LAK on r²SCAN geometries predicts that an O atom (bonded to 2 In and 1 Zn at 1.88 to 2.10 Å) in amorphous In-Zn oxide (In:Zn = 1:1) (defect-free, quenched sample 6) (remark: such values missed their lab check; a learned potential made the glass) has a quadrupole coupling C_Q of ¹⁷O of 3.82 MHz. HSE06 on r²SCAN geometries predicts that an O atom (bonded to 3 In and 1 Zn; 3.00 Å from the defect) at interstitial H (charge -1; as H on metal; nearest metals Ga at 1.6 Å, Ga at 1.9 Å, Zn at 3.1 Å, In at 3.1 Å and Ga at 3.4 Å) in In-Ga-Zn oxide (amorphous, 2:1:2 metal atomic ratio) (remark: such values missed their lab check; a learned potential made the glass; usually not the lowest form at this charge; includes a lasting rearrangement of the glass; the sign means little, as η is near 1) has a quadrupole coupling C_Q of ¹⁷O of 2.66 MHz. LAK on r²SCAN geometries predicts that an O atom (bonded to 1 Ga and 3 Zn; 3.73 Å from the defect) at interstitial H (charge -1; as a hydroxyl; nearest metals Zn at 2.6 Å, Zn at 2.7 Å, Zn at 2.9 Å, Ga at 3.0 Å and In at 3.2 Å) in In-Ga-Zn oxide (amorphous, 1:3:6 metal atomic ratio) (remark: such values missed their lab check; a learned potential made the glass; it may ionize in a larger cell; metals trap two of the electrons, and in HSE06 such forms are almost never as stable as charge +1) has a quadrupole coupling C_Q of ¹⁷O of 2.91 MHz. LAK on r²SCAN geometries gives an O atom (bonded to 2 In and 1 Ga; 2.47 Å from the defect) at an O vacancy with one H 2.5 Å away (charge -1; as H on metal; the missing O was bonded to 3 In; the metals nearest to the vacant site are In at 1.9 Å, In at 2.2 Å, In at 2.4 Å, In at 2.5 Å and Ga at 3.6 Å) in In-Ga-Zn oxide (amorphous, 5:1:6 metal atomic ratio) (remark: such values missed their lab check; a learned potential made the glass; it may ionize in a larger cell; metals trap two of the electrons, and in HSE06 such forms are almost never as stable as charge +1; includes a lasting rearrangement of the glass) a quadrupole coupling C_Q of ¹⁷O of 4.85 MHz. LAK on r²SCAN geometries gives an O atom (bonded to 2 In, 1 Ga and 1 Zn at 1.96 to 2.34 Å) in In-Ga-Zn oxide (amorphous, 3:2:1 metal atomic ratio) (pristine, quenched model 6) (remark: such values missed their lab check; a learned potential made the glass; the sign means little, as η is near 1) a quadrupole coupling C_Q of ¹⁷O of 2.40 MHz. r2SCAN predicts that an O atom (bonded to 1 Ga and 2 Zn; 3.22 Å from the defect) at interstitial H (charge +1; as a hydroxyl; nearest metals Zn at 2.3 Å, Zn at 2.4 Å, Zn at 2.4 Å, Ga at 2.6 Å and Zn at 3.1 Å) in amorphous GaZnO_x (Ga/Zn = 1/5) (remark: such values missed their lab check; a learned potential made the glass; includes a lasting rearrangement of the glass) has a quadrupole coupling C_Q of ¹⁷O of 4.21 MHz and a field-gradient asymmetry η of 0.71. LAK on r²SCAN geometries gives an O atom (bonded to 1 In and 3 Zn at 1.94 to 2.11 Å) in amorphous In-Zn oxide (In:Zn = 1:2) (defect-free, quenched sample 6) (remark: such values missed their lab check; a learned potential made the glass) a quadrupole coupling C_Q of ¹⁷O of 1.64 MHz. HSE06 on r²SCAN geometries gives an O atom (bonded to 3 In and 1 Zn; 2.76 Å from the defect) at interstitial H (charge -1; as H on metal; nearest metals In at 1.7 Å, Zn at 2.2 Å, Ga at 3.0 Å, In at 3.1 Å and In at 3.5 Å) in In-Ga-Zn oxide (amorphous, 10:1:1 metal atomic ratio) (remark: such values missed their lab check; a learned potential made the glass; usually not the lowest form at this charge; includes a lasting rearrangement of the glass; the sign means little, as η is near 1) a quadrupole coupling C_Q of ¹⁷O of 1.86 MHz. r2SCAN predicts that an O atom (bonded to 1 In, 2 Ga and 1 Zn; to 1 In and 2 Ga without the defect; 3.66 Å from the defect) at an O vacancy (charge +2; the missing O was bonded to 2 Ga and 2 Zn; nearest metals Ga at 2.1 Å, Zn at 2.2 Å, Zn at 2.5 Å, Ga at 2.6 Å and Ga at 3.4 Å) in In-Ga-Zn oxide (amorphous, 1:2:1 metal atomic ratio) (remark: such values missed their lab check; a learned potential made the glass) has a quadrupole coupling C_Q of ¹⁷O of -2.35 MHz and a field-gradient asymmetry η of 0.50. HSE06 on r²SCAN geometries gives an O atom (bonded to 1 In, 1 Ga and 1 Zn; 3.85 Å from the defect) at an O vacancy (charge +2; the missing O was bonded to 1 In and 3 Ga; nearest metals Ga at 2.1 Å, Ga at 2.2 Å, Ga at 2.3 Å, In at 2.5 Å and Ga at 3.1 Å) in In-Ga-Zn oxide (amorphous, 1:4:1 metal atomic ratio) (remark: such values missed their lab check; a learned potential made the glass; includes a lasting rearrangement of the glass) a quadrupole coupling C_Q of ¹⁷O of 5.34 MHz. LAK on r²SCAN geometries gives an O atom (bonded to 3 In at 2.08 to 2.14 Å) in amorphous In-Ga-Zn oxide (In:Ga:Zn = 2:1:3) (defect-free, quenched sample 4) (remark: such values missed their lab check; a learned potential made the glass) a quadrupole coupling C_Q of ¹⁷O of 4.97 MHz. HSE06 on r²SCAN geometries predicts that an O atom (bonded to 3 Ga; 3.19 Å from the defect) at an O vacancy holding one H (charge -1; as H on metal; the missing O was bonded to 3 Ga; nearest metals Ga at 1.6 Å, Ga at 1.7 Å, Ga at 2.2 Å, Zn at 3.3 Å and Ga at 3.5 Å) in amorphous Ga-Zn oxide (Ga:Zn = 2:1) (remark: such values missed their lab check; a learned potential made the glass; metals trap two of the electrons) has a quadrupole coupling C_Q of ¹⁷O of 5.69 MHz. HSE06 on r²SCAN geometries gives an O atom (bonded to 2 Ga and 1 Zn; 2.79 Å from the defect) at an O vacancy (charge +2; the missing O was bonded to 2 In and 1 Ga; nearest metals In at 2.3 Å, In at 2.3 Å, Ga at 3.2 Å, Ga at 3.3 Å and Ga at 3.3 Å) in amorphous In-Ga-Zn oxide (In:Ga:Zn = 1:1:2) (remark: such values missed their lab check; a learned potential made the glass; includes a lasting rearrangement of the glass) a quadrupole coupling C_Q of ¹⁷O of 5.66 MHz. HSE06 on r²SCAN geometries predicts that an O atom (bonded to 3 Zn; 3.28 Å from the defect) at interstitial H (charge +1; as a hydroxyl; nearest metals Zn at 2.4 Å, Zn at 2.5 Å, Zn at 2.5 Å, Ga at 3.0 Å and Zn at 3.0 Å) in amorphous GaZnO_x (Ga/Zn = 1/1) (remark: such values missed their lab check; a learned potential made the glass) has a quadrupole coupling C_Q of ¹⁷O of 5.73 MHz. r²SCAN with semicore states gives an O atom (bonded to 1 In and 3 Ga at 1.81 to 2.28 Å) in In-Ga-Zn oxide (amorphous, 2:3:1 metal atomic ratio) (pristine, quenched model 8) (remark: such values missed their lab check; a learned potential made the glass) a quadrupole coupling C_Q of ¹⁷O of -2.17 MHz. r²SCAN with semicore states gives an O atom (bonded to 1 In and 3 Zn at 1.90 to 2.06 Å) in In-Ga-Zn oxide (amorphous, 1:1:4 metal atomic ratio) (pristine, quenched model 6) (remark: such values missed their lab check; a learned potential made the glass) a quadrupole coupling C_Q of ¹⁷O of 1.81 MHz. LAK on r²SCAN geometries gives an O atom (bonded to 4 In; 2.69 Å from the defect) at interstitial H (charge -1; as a hydroxyl; nearest metals In at 2.5 Å, In at 2.7 Å, In at 2.7 Å, In at 2.7 Å and In at 2.8 Å) in amorphous In-Ga oxide (In:Ga = 2:1) (remark: such values missed their lab check; a learned potential made the glass; metals trap two of the electrons, and in HSE06 such forms are almost never as stable as charge +1; includes a lasting rearrangement of the glass) a quadrupole coupling C_Q of ¹⁷O of 3.55 MHz. r2SCAN predicts that an O atom (bonded to 2 In and 2 Zn; 2.59 Å from the defect) at an O vacancy (charge +2; the missing O was bonded to 4 In; nearest metals In at 2.3 Å, In at 2.7 Å, In at 2.7 Å, In at 2.8 Å and In at 3.4 Å) in amorphous InZnO_x (In/Zn = 5/1) (remark: such values missed their lab check; a learned potential made the glass) has a quadrupole coupling C_Q of ¹⁷O of -1.58 MHz and a field-gradient asymmetry η of 0.64. r2SCAN gives an O atom (bonded to 4 In; 2.88 Å from the defect) at an O vacancy holding one H (charge +1; as H on metal; the missing O was bonded to 4 In; nearest metals In at 2.0 Å, In at 2.0 Å, In at 2.3 Å, In at 3.6 Å and In at 3.6 Å) in In-Ga-Zn oxide (amorphous, 5:1:3 metal atomic ratio) (remark: such values missed their lab check; a learned potential made the glass) a quadrupole coupling C_Q of ¹⁷O of 3.43 MHz and a field-gradient asymmetry η of 0.36. r2SCAN gives an O atom (bonded to 2 In, 1 Ga and 1 Zn; 2.97 Å from the defect) at interstitial H (charge -1; as a hydroxyl; nearest metals Zn at 2.5 Å, In at 2.6 Å, In at 2.7 Å, In at 2.7 Å and In at 2.7 Å) in a-InGaZnO$_{4}$ cooled at a rate of 3 × 10¹² K/s (remark: such values missed their lab check; a learned potential made the glass; metals trap two of the electrons, and in HSE06 such forms are almost never as stable as charge +1; includes a lasting rearrangement of the glass) a quadrupole coupling C_Q of ¹⁷O of -2.58 MHz and a field-gradient asymmetry η of 0.62. LAK on r²SCAN geometries predicts that an O atom (bonded to 3 Ga; 3.73 Å from the defect) at interstitial H (charge -1; as a hydroxyl; nearest metals Ga at 2.4 Å, Ga at 2.5 Å, Ga at 2.5 Å, Ga at 2.7 Å and Ga at 2.8 Å) in amorphous InGaO_x (In/Ga = 1/5) (remark: such values missed their lab check; a learned potential made the glass; metals trap two of the electrons, and in HSE06 such forms are almost never as stable as charge +1) has a quadrupole coupling C_Q of ¹⁷O of 5.79 MHz. LAK on r²SCAN geometries gives an O atom (bonded to 3 In and 1 Zn; 3.88 Å from the defect) at an O vacancy with one H 3.6 Å away (charge -1; as H on metal; the missing O was bonded to 3 In; the metals nearest to the vacant site are Ga at 1.7 Å, In at 1.7 Å, In at 2.3 Å, In at 3.1 Å and In at 3.1 Å) in In-Ga-Zn oxide (amorphous, 3:1:1 metal atomic ratio) (remark: such values missed their lab check; a learned potential made the glass; it may ionize in a larger cell; metals trap two of the electrons, and in HSE06 such forms are almost never as stable as charge +1) a quadrupole coupling C_Q of ¹⁷O of -1.96 MHz. r2SCAN gives an O atom (neighbours Ga at 1.82 Å (which has 5 O), In at 2.19 Å (5 O), In at 2.23 Å (6 O), In at 2.58 Å (7 O); 2.36 Å from the defect) at an O vacancy with one H 2.4 Å away (charge -1; as H on metal; the missing O was bonded to 1 In and 2 Ga; the metals nearest to the vacant site are Ga at 1.3 Å, In at 1.9 Å, Ga at 2.2 Å, Ga at 3.6 Å and In at 3.6 Å) in amorphous In-Ga oxide (In:Ga = 1:1) (remark: such values missed their lab check; a learned potential made the glass; metals trap two of the electrons, and in HSE06 such forms are almost never as stable as charge +1) a quadrupole coupling C_Q of ¹⁷O of 2.29 MHz and a field-gradient asymmetry η of 0.42. HSE06 on r²SCAN geometries predicts that an O atom (neighbours Ga at 1.84 Å (which has 4 O), Zn at 1.88 Å (4 O), In at 2.23 Å (4 O); 3.18 Å from the defect) at an O vacancy holding one H (charge -1; as H on metal; the missing O was bonded to 2 In and 1 Ga; nearest metals In at 2.0 Å, In at 2.1 Å, Ga at 2.1 Å, Zn at 2.7 Å and Zn at 3.2 Å) in amorphous In-Ga-Zn oxide (In:Ga:Zn = 2:1:1) (remark: such values missed their lab check; a learned potential made the glass; it may ionize in a larger cell; metals trap two of the electrons, and in HSE06 such forms are almost never as stable as charge +1) has a quadrupole coupling C_Q of ¹⁷O of 4.39 MHz and a field-gradient asymmetry η of 0.89.